According to r²SCANh, AgAuBr₂Cl₂ in P1̄, No. 2 (remark: doubtful: it includes the strain energy of another functional's geometry) has a ΔE_mix vs. C2/c AgAuCl₄ and C2/c AgAuBr₄ of 2.737 meV/atom.